Computed values

Zr13Ti2 [P-1] / r2SCAN / number of electrons in occupied 4d states per Zr atom 3.1 / zirconium 4d band centre (filled states only, Fermi level at zero) -1.54 eV / number of electrons in occupied 3d states per Ti atom 2.9 / titanium 3d band centre (filled states only, Fermi level at zero) -1.19 eV
Sc$_2$GeP [#63] / r2SCAN / unscreened free-electron (Drude) plasma energy 3.01 eV / lowest bare plasma energy over all polarisations 2.38 eV / lowest plasmon frequency 17.02 eV / total solar absorptance of an opaque surface 56 % / visible light transmission (VLT) through a 10 nm film 29 % / hyperbolic spectral bandwidth Δ(ħω) 0.00 eV
CoBi$_3$O$_6$ [#36] / r2SCAN+U / formation energy per atom -1.3 eV per atom
Ho$_2$BaS$_4$ [#62] / r2SCAN+rVV10 / number of electrons in occupied 5p states per Ba atom 6.0 / VBM-referenced center of mass of the occupied Ba 5p partial DOS -11.93 eV / number of electrons in occupied 5d states per Ho atom 1.8 / number of electrons in occupied 3p states per S atom 4.9 / VBM-referenced center of mass of the occupied S 3p partial DOS -1.74 eV